DFT results

## monoclinic SnY6Si2Te3 (space group No. 12)
r²SCAN+rVV10 results
formation energy: -1.3 eV per atom